Q: What does HSE06 give for the N_C-N_i complex in 4H-silicon carbide (space group P63mc, No. 186) (4H polytype, charge +1, spin 1/2, on the quasi-cubic site of C, about Cs symmetry, nucleus: C with 4 Si at 1.85 to 1.89 Å, 2.77 Å from the atom with the most spin, mean of 2 alike)?
A: The smallest-magnitude principal value of the ¹³C hyperfine tensor is 13.3 MHz, the ¹³C hyperfine tensor eigenvalue with the second-largest absolute value is 13.4 MHz, the ¹³C hyperfine principal value Azz (largest in magnitude) is 21.4 MHz and the core-polarization contribution to the ¹³C isotropic hyperfine coupling constant is -2.13 MHz.